First-principles data

With HISS, we obtain for Ta3In [P4/mmm] a density of electronic states g(E) within roughly 0.4 eV on either side of the Fermi level of 0.421 states/eV per atom.